DFT results

compound, space group, system, method, result
NaScBi2O6, R3, -, LDA, calculated E_g (direct) 0.704 eV
AgCuPS4, I-4, -1.5% biaxial strain in the (001) plane, LDA, calculated bandgap energy 0.00 eV